CdZn3S3Se (P3m1), neutral Cd vacancy, 32-atom cell | TM (remark: doubtful: the moment doesn't fit the electron count, so bands are partly filled on this k-mesh) | net spin magnetic moment per cell: 0.829 μB | highest spin moment of any atom: 0.110 μB
MgPb2S2Se (No. 139), antimony-on-selenium substitution, 1 of 5 replaced | LDA (remark: doubtful) | net spin magnetic moment per cell: 0.003 μB | highest spin moment of any atom: 0.001 μB
In2Mg3O6 (No. 160), lead-on-indium substitution (5-fold site), 1 of 6 replaced | r²SCAN+rVV10 (remark: doubtful: the moment doesn't fit the electron count, so bands are partly filled on this k-mesh) | net spin magnetic moment per cell: 0.875 μB | highest spin moment of any atom: 0.170 μB
Ba2NbO6Tl (No. 87), magnesium-on-thallium substitution, 1 of 4 replaced | r²SCAN | net spin magnetic moment per cell: 0.956 μB | highest spin moment of any atom: 0.094 μB
Pb4SeSn2Te5 (No. 156), indium-on-tin substitution (next to 3 Se and 3 Te), 1 of 6 replaced | r²SCAN (remark: doubtful: the moment doesn't fit the electron count, so bands are partly filled on this k-mesh) | net spin magnetic moment per cell: 0.778 μB | highest spin moment of any atom: 0.165 μB
Ga2MgN4Sn (No. 121), bismuth-on-tin substitution, 1 of 4 replaced | r²SCAN | net spin magnetic moment per cell: 0.925 μB | highest spin moment of any atom: 0.160 μB
AgCsF6Pb (No. 149), neutral fluorine vacancy, calculated in a cell of 27 atoms | PBEsol | net spin magnetic moment per cell: 1 μB | highest spin moment of any atom: 0.439 μB
CdCu2S4Si (No. 31), vanadium-on-silicon substitution, 1 of 4 replaced | r²SCAN | net spin magnetic moment per cell: 1 μB | highest spin moment of any atom: 1.162 μB